AgCaO₂ [No. 12] by PBEsol => average nearest-neighbor distance at the 6-coordinate Ca site 2.382 angstrom
CaSe₇Y₄ [No. 8] by PBEsol => average nearest-neighbor distance at the 6-coordinate Ca site 2.887 angstrom
CaPbS2 [C2/m] by PBEsol => average nearest-neighbor distance at the 6-coordinate Ca site 2.837 angstrom
CaNbO₆Sb [No. 8] by r2SCAN => average nearest-neighbor distance at the 6-coordinate Ca site 2.400 angstrom